{"formula": "a-Ta0.7Si0.3O2.35/single-layer MoS2 gate stack", "xc": "r2SCAN with hybrid band edges", "remark": "a learned potential made the glass; this method failed its lab check", "electron tunneling barrier [eV]": 1.301, "hole tunneling barrier [eV]": 2.797}
{"formula": "Fd-3m Ge(110) on P-4m2 AlInP2(100) [zincblende (110)], fit 3", "xc": "r2SCAN+rVV10 with HSE06 band edges", "remark": "this method missed its lab check", "ΔEv (Ge relative to AlInP2) [eV]": 1.31, "ΔEc (Ge relative to AlInP2) [eV]": -0.21}
{"formula": "Pm-3m ScAl3(111) on Fm-3m K2SiF6(111)", "xc": "r2SCAN+rVV10", "smallest cross-interface atomic separation [Å]": 3.19, "potential step due to the interface dipole [eV]": 0.99}
{"formula": "P4/nmm HfSiS(001) deposited on I4/mmm TiAl3(001)", "xc": "r2SCAN+rVV10", "work of separation (WoS) [J/m2]": 1.62, "smallest cross-interface atomic separation [Å]": 2.33, "Φ(HfSiS) − Φ(TiAl3) [eV]": 0.34}